First-principles data

gas-phase dissociative ionization e⁻ + SiMe3(tBu) → SiMe2(tBu) + CH3⁺ + 2 e⁻ by ωB97M-V//ωB97X-D3(BJ) (remark: not checked against measurements) → thermochemical threshold E_th(0 K) 13.77 eV